Calculated properties

1. the 180° domain wall on (11-20) in wurtzite CuBr, the armchair inversion boundary, at -3% biaxial strain across the polar axis: r2SCAN+rVV10 (remark: not checked against measurements) change in polarization across the wall 69.3 μC/cm²
2. 180° DW parallel to (10-10) in R3c LiTaO$_{3}$, X wall, +3% biaxial strain in the (0001) plane: r2SCAN+rVV10 (remark: not checked against measurements) change in polarization across the wall 109.7 μC/cm², expansion across the wall 0 pm, largest Bloch-like polar displacement in the wall 0.000 Å
3. 180° domain wall of (010) orientation in ZrO$_{2}$ in its polar orthorhombic Pca2_1 structure, with the tetragonal pattern reversed and the polar layers shifted by half a cell, strained across the polar axis by 0% along a and -1.5% along b: GGA-PBEsol (remark: not checked against measurements) change in polarization across the wall (with oxygen staying in its cation tetrahedron) 114.6 μC/cm²
4. 180° domain wall on the (110) plane in tetragonal BaTiO$_{3}$, -0.5% epitaxial strain, polar axis along the film normal: r2SCAN+rVV10 (remark: not checked against measurements) change in polarization across the wall 75.1 μC/cm², expansion across the wall 1 pm, largest Bloch-like polar displacement in the wall 0.05 Å
5. 180° domain wall of (110) orientation in Hf$_{0.5}$Zr$_{0.5}$O$_{2}$ in its polar orthorhombic Pca2_1 structure, with the tetragonal pattern kept and the polar layers shifted by half a cell, cations ordered in planes that alternate along b: r2SCAN+rVV10 (remark: not checked against measurements) change in polarization across the wall (with oxygen staying in its cation tetrahedron) 108.1 μC/cm², expansion across the wall 8 pm
6. (10-10)-plane 180° domain wall of wz-AgI, zigzag-oriented inversion boundary, IDB* structure: r2SCAN+rVV10 (remark: not checked against measurements) change in polarization across the wall 43.6 μC/cm²